HSE06 ΔSCF on r²SCAN+rVV10 geometries gives a Cl atom (bonded to Hf of the surface) of reacted HCl (split into Cl (on Hf) and H (on O)) on amorphous HfO2 with 6.7 F per nm² (coverage 0.84 per nm²) (remark: its lab check passed, but had no case like this; one small patch, and a learned potential made the glass; the surface is metastable, as it has a lower form; other products may be lower) a Cl 2p3/2 binding energy (referenced to the vacuum level of the adsorbate-free surface, calibrated to one measured line) of 203.36 eV.

HSE06 ΔSCF on r²SCAN+rVV10 geometries gives a Cl atom (bonded to Ti, and to Zr of the surface; one of 3 alike) of intact adsorbed TiCl4 on clean m-ZrO₂(1̄11) (coverage = 0.75/nm2) (remark: its lab check passed, but had no case like this) a Cl 2p3/2 binding energy (referenced to the vacuum level of the adsorbate-free surface, calibrated to one measured line) of 204.11 eV.